With r2SCAN, we obtain for K₂SrGeO₄ in I4̄ a 2p orbital population per O atom (occupied states) of 5.2 and an occupied O 2p band centre relative to the VBM of -1.18 eV. Calculations on La3CuAu3 in Imm2 with r2SCAN yield a 5d orbital population per La atom (occupied states) of 2.2, a lanthanum 5d band centre (filled states only, Fermi level at zero) of -2.28 eV, a 4f orbital population per La atom (occupied states) of 0.2, a lanthanum 4f band centre (filled states only, Fermi level at zero) of -2.23 eV, a 3d orbital population per Cu atom (occupied states) of 9.7 and a copper 3d band centre (filled states only, Fermi level at zero) of -3.00 eV. With r2SCAN+rVV10, we obtain for Rb₄Ac₃PuS₈ in R3̄m a 5f orbital population per Pu atom (occupied states) of 5.3, an occupied Pu 5f band centre relative to the VBM of -0.59 eV, a 3p orbital population per S atom (occupied states) of 4.8 and an occupied S 3p band centre relative to the VBM of -2.31 eV. With r2SCAN+U, we obtain for TlAlVF6 in Imma a 6s orbital population per Tl atom (occupied states) of 1.9, an occupied Tl 6s band centre relative to the VBM of -5.60 eV, a 6p orbital population per Tl atom (occupied states) of 0.3, an occupied Tl 6p band centre relative to the VBM of -6.62 eV, a 3p orbital population per Al atom (occupied states) of 0.5 and an occupied Al 3p band centre relative to the VBM of -8.23 eV. Calculations on Pd4CuInP in P4/mmm with r2SCAN yield a 4d orbital population per Pd atom (occupied states) of 9.2, a palladium 4d band centre (filled states only, Fermi level at zero) of -3.64 eV, a 3d orbital population per Cu atom (occupied states) of 9.8, a copper 3d band centre (filled states only, Fermi level at zero) of -3.05 eV, a 5s orbital population per In atom (occupied states) of 1.2 and an indium 5s band centre (filled states only, Fermi level at zero) of -6.53 eV. With r2SCAN, we obtain for ordered In₀.₂Ga₀.₆Al₀.₂ in C2/m a 4p orbital population per Ga atom (occupied states) of 2.0, a gallium 4p band centre (filled states only, Fermi level at zero) of -3.89 eV, a 3p orbital population per Al atom (occupied states) of 2.0 and an aluminum 3p band centre (filled states only, Fermi level at zero) of -4.20 eV. Calculations on Y3Au4Al4 in Immm with r2SCAN yield a 4d orbital population per Y atom (occupied states) of 2.1, an yttrium 4d band centre (filled states only, Fermi level at zero) of -2.37 eV, a 5d orbital population per Au atom (occupied states) of 9.6, a gold 5d band centre (filled states only, Fermi level at zero) of -5.30 eV, a 3p orbital population per Al atom (occupied states) of 2.5 and an aluminum 3p band centre (filled states only, Fermi level at zero) of -2.81 eV. Calculations on C₁₂H₁₂Cl₄N₂O₂Pu in P1̄ with r2SCAN+rVV10 yield a 5f orbital population per Pu atom (occupied states) of 4.9, an occupied Pu 5f band centre relative to the VBM of -1.69 eV, a 2p orbital population per C atom (occupied states) of 2.7, an occupied C 2p band centre relative to the VBM of -4.83 eV, a 2p orbital population per O atom (occupied states) of 4.1 and an occupied O 2p band centre relative to the VBM of -3.33 eV. With r2SCAN, we obtain for YScGa₄ in F4̄3m a 4d orbital population per Y atom (occupied states) of 2.2, an yttrium 4d band centre (filled states only, Fermi level at zero) of -2.22 eV, a 3d orbital population per Sc atom (occupied states) of 1.8, a scandium 3d band centre (filled states only, Fermi level at zero) of -1.50 eV, a 4s orbital population per Ga atom (occupied states) of 1.0 and a gallium 4s band centre (filled states only, Fermi level at zero) of -6.69 eV. Calculations on BaSrCeBiO₆ in P1̄ with r2SCAN yield a 5p orbital population per Ba atom (occupied states) of 5.9, an occupied Ba 5p band centre relative to the VBM of -11.96 eV, a 5d orbital population per Ce atom (occupied states) of 1.5, an occupied Ce 5d band centre relative to the VBM of -3.69 eV, a 4f orbital population per Ce atom (occupied states) of 1.0 and an occupied Ce 4f band centre relative to the VBM of -2.23 eV. Calculations on LiCu₂Sn in P6₃/mmc with r2SCAN yield a 3d orbital population per Cu atom (occupied states) of 9.8, a copper 3d band centre (filled states only, Fermi level at zero) of -3.29 eV, a 5s orbital population per Sn atom (occupied states) of 1.5, a tin 5s band centre (filled states only, Fermi level at zero) of -7.93 eV, a 5p orbital population per Sn atom (occupied states) of 3.6 and a tin 5p band centre (filled states only, Fermi level at zero) of -3.16 eV. Calculations on BaCoGe in Cmme with r2SCAN+rVV10 yield a 4p orbital population per Ge atom (occupied states) of 3.6 and a germanium 4p band centre (filled states only, Fermi level at zero) of -2.63 eV. Calculations on NiPt₄Au in P4/mmm with r2SCAN yield a 3d orbital population per Ni atom (occupied states) of 8.7, a nickel 3d band centre (filled states only, Fermi level at zero) of -2.27 eV, a 5d orbital population per Pt atom (occupied states) of 9.0, a platinum 5d band centre (filled states only, Fermi level at zero) of -3.18 eV, a 5d orbital population per Au atom (occupied states) of 9.7 and a gold 5d band centre (filled states only, Fermi level at zero) of -4.27 eV. Calculations on V3WCr in C2/m with r2SCAN yield a 3d orbital population per V atom (occupied states) of 4.0, a vanadium 3d band centre (filled states only, Fermi level at zero) of -1.41 eV, a 5d orbital population per W atom (occupied states) of 5.0, a tungsten 5d band centre (filled states only, Fermi level at zero) of -2.49 eV, a 3d orbital population per Cr atom (occupied states) of 5.3 and a chromium 3d band centre (filled states only, Fermi level at zero) of -1.68 eV. With r2SCAN, we obtain for Ir₄Zn₃Ga in I4/mmm a 4p orbital population per Ga atom (occupied states) of 2.5 and a gallium 4p band centre (filled states only, Fermi level at zero) of -4.53 eV. With r2SCAN, we obtain for LaPtSi₂ in Cmcm a 3p orbital population per Si atom (occupied states) of 2.8 and a silicon 3p band centre (filled states only, Fermi level at zero) of -3.56 eV.